Calculations on the reaction Si4H10(g) → Si2H5* + Si2H5* (dissociative adsorption) at two bonded surface atoms (bare Si and bare Si) on otherwise H-saturated Si(110) (1.25 nm² cell) with r2SCAN+rVV10 yield a Si–Si interatomic distance in the product geometry, shorter of the two new bonds of 2.36 Å and a larger of the two new Si–Si bond distances in the product structure of 2.36 Å.
With r2SCAN+rVV10, we obtain for the reaction Si-O + NH3 → Si-NH2 + H-O of one molecule with one Si-O bond in amorphous silicon oxycarbide with 9% C and no H (modelled as Si42C10O64) (at one 1.61 Å bond picked as typical, with the attacked Si bonded to 4 O, and the leaving O to 2 Si at an angle of 129° to the bond, in the product) (remark: the glass is a bond-switching model; the attacked bond doesn't fully break) a Si(attacked)–O(leaving) distance of 2.02 Å, a distance of the molecule's nitrogen atom from the attacked silicon atom of 1.70 Å, a N–H distance (N from the molecule, H the transferred atom) of 3.33 Å and a r(leaving O···transferred H) of 0.99 Å.
Calculations on an O atom (bonded to 2 In and 1 Ga; 3.09 Å from the defect) at interstitial H (charge -1; as H on metal; nearest metals Ga at 1.6 Å, Zn at 1.8 Å, Zn at 2.9 Å, Zn at 3.2 Å and Zn at 3.3 Å) in amorphous-phase InGaZnO4 with LAK on r2SCAN geometries (remark: such values missed their lab check; a learned potential made the glass; the structure isn't a minimum in HSE06; usually not the lowest form at this charge) yield a ¹⁷O quadrupole coupling C_Q (eQV_zz/h) of 5.75 MHz.
Calculations on ZrO2, polar orthorhombic phase (Pca21) (clamped to the polar phase's (001) plane at -2% biaxial strain, in its own lowest orientation) with HSE06 on r2SCAN+rVV10 geometries (remark: not checked against measurements) yield a relative energy (polar Pca2_1 film = 0) of -19.8 meV per formula unit.
Calculations on a pair of neutral He and Ar atoms in vacuum (lowest electronic state found, relative to the separate atoms) with scalar-relativistic MP2 (remark: the same calculation in r2SCAN missed its lab check on noble gases' repulsion below 80 eV) yield a pair interaction energy at an interatomic distance of 0.6 Å of 77.13 eV, a pair interaction energy at an interatomic distance of 0.7 Å of 50.20 eV, a pair interaction energy at an interatomic distance of 0.8 Å of 36.08 eV, a pair interaction energy at an interatomic distance of 0.9 Å of 27.03 eV, a pair interaction energy at an interatomic distance of 1 Å of 20.12 eV and a pair interaction energy at an interatomic distance of 1.1 Å of 14.88 eV.
With r2SCAN meta-GGA, we obtain for a Si dangling bond with mixed back-bonding (two C, one N) near nitrided-SiO2-covered 4H-SiC(11-20) (0.6 Å into the 4H-SiC from interface 1, total charge 0, reaction: Si• + HCl → Si-Cl + H) (remark: one path at one site in one model; the start is hardly a minimum; the reactants have a lower arrangement; the products have a lower arrangement; only H's modes are counted; not checked against measurements) a ZPE correction to the forward barrier (H) of -0.025 eV, a zero-point energy correction to the forward activation energy, with deuterium of -0.017 eV, a zero-point energy correction to the reverse barrier for hydrogen of 0.090 eV, a ZPE(transition state) − ZPE(final state) for deuterium of 0.064 eV, a reaction-energy shift from zero-point motion for ¹H of -0.115 eV and a reaction-energy shift from zero-point motion for ²H of -0.081 eV.
With HSE06 hybrid DFT, we obtain for V_O near the a-Al2O3/a-InGaZnO4 interface (1.4 Å into the amorphous Al2O3 from interface 2, at a site bonded to 3 Al) (remark: one site in one model; one charge is only metastable; a nearby site is lower; a lower state of another sort isn't counted; not converged with the cell's size; a lower structure may be missing; this method missed its lab check) an E_t − E_v (+2/+1), a-InGaZnO4 of 4.52 eV, a separation between the amorphous InGaZnO4 conduction-band edge and the +2/+1 trap level, E_C − E_t of -1.89 eV, an E_t − E_v (+2/+1), a-Al2O3 of 4.34 eV, a separation between the amorphous Al2O3 conduction-band edge and the +2/+1 trap level, E_C − E_t of 1.10 eV, an E_t − E_v (+2/0), a-InGaZnO4 of 3.57 eV and a separation between the amorphous InGaZnO4 conduction-band edge and the +2/0 trap level, E_C − E_t of -0.94 eV.
Calculations on V_O + H near the interface of a-SiO2 on a-InGaZnO4 (model 2) (2.3 Å into the amorphous InGaZnO4 from interface 1) with HSE06 hybrid DFT (remark: one site in one model; the defect moves or rebonds away from this site; an unsure charge correction; a lower structure may be missing; the passivant doesn't stay bonded at the defect; a nearby site is lower; a lower state of another sort isn't counted; includes a wider rearrangement of the stack; not checked against measurements) yield a binding energy of H relative to a free H atom (positive if bound), Fermi level at the VBM of amorphous InGaZnO4 of 5.15 eV, a hydrogen binding energy (positive when bound, relative to the free atom) for a midgap Fermi level in amorphous InGaZnO4 of 3.84 eV and an energy required to remove the H atom to a free atom, with the Fermi level at the CBM of amorphous InGaZnO4 of 2.53 eV.